DFT results

| Formula | Functional | Remark | Formation energy per atom (ΔEf) [eV atom⁻¹] |
|---|---|---|---|
| magnesium aluminum titanium oxide glass (Al/(Mg+Al+Ti) = 0.35, Ti/(Mg+Al+Ti) = 0.1) | r2SCAN | a learned potential made the glass | -2.969 |
| silicon yttrium tantalum aluminum oxide glass (Y/(Si+Y+Ta+Al) = 0.29, Ta/(Si+Y+Ta+Al) = 0.24, Al/(Si+Y+Ta+Al) = 0.12) | r2SCAN | a learned potential made the glass | -3.199 |
| aluminum magnesium silicon titanium oxide glass (Mg/(Al+Mg+Si+Ti) = 0.19, Si/(Al+Mg+Si+Ti) = 0.15, Ti/(Al+Mg+Si+Ti) = 0.06) | r2SCAN | a learned potential made the glass | -3.06 |
| Te-Si-Ga glass (15 at.% Si and 12 at.% Ga, balance Te) | r2SCAN+D3 | a learned potential made the glass | -0.0468 |
| GaAs4S5 glass | r2SCAN+D3 | a learned potential made the glass | -0.189 |
| aluminum magnesium silicon yttrium oxide glass (Mg/(Al+Mg+Si+Y) = 0.3, Si/(Al+Mg+Si+Y) = 0.215, Y/(Al+Mg+Si+Y) = 0.08) | r2SCAN | a learned potential made the glass | -3.082 |
| S-Ge-Sb glass (29 at.% Ge and 15 at.% Sb, balance S) | r2SCAN+D3 | a learned potential made the glass | -0.217 |
| amorphous Si64La36 oxide | r2SCAN | a learned potential made the glass | -3.211 |
| TaSiLaON glass (16 at.% Ta, 12.4 at.% Si, 7.1 at.% La, 42.6 at.% O and 21.9 at.% N) | r2SCAN | a learned potential made the glass | -2.404 |
| Te-Ge glass (26 at.% Ge, balance Te) | r2SCAN+D3 | a learned potential made the glass | 0.0663 |
| aluminum silicon magnesium yttrium oxide glass (Si/(Al+Si+Mg+Y) = 0.365, Mg/(Al+Si+Mg+Y) = 0.15, Y/(Al+Si+Mg+Y) = 0.08) | r2SCAN | a learned potential made the glass | -3.062 |
| amorphous As24Si13Ge11.5Te51.5 | r2SCAN+D3 | a learned potential made the glass | 0.0587 |
| lanthanum silicon aluminum oxide glass (Si/(La+Si+Al) = 0.37, Al/(La+Si+Al) = 0.13) | r2SCAN | a learned potential made the glass | -3.386 |
| amorphous Si81Ta19 oxide | r2SCAN | a learned potential made the glass | -2.915 |
| LaSiTaON glass (15.4 at.% La, 13.4 at.% Si, 9.6 at.% Ta, 37 at.% O and 24.6 at.% N) | r2SCAN | a learned potential made the glass | -2.463 |
| aluminum silicon strontium titanium oxide glass (Si/(Al+Si+Sr+Ti) = 0.345, Sr/(Al+Si+Sr+Ti) = 0.15, Ti/(Al+Si+Sr+Ti) = 0.1) | r2SCAN | a learned potential made the glass | -3.114 |
| amorphous As24Ge11.5Ga11S53.5 | r2SCAN+D3 | a learned potential made the glass | -0.276 |
| amorphous Al35Mg29Ta24Si12 oxide | r2SCAN | a learned potential made the glass | -3.006 |
| silicon magnesium aluminum oxide glass (Mg/(Si+Mg+Al) = 0.36, Al/(Si+Mg+Al) = 0.2) | r2SCAN | a learned potential made the glass | -2.968 |
| S-Sb-Si glass (24 at.% Sb and 20 at.% Si, balance S) | r2SCAN+D3 | a learned potential made the glass | -0.432 |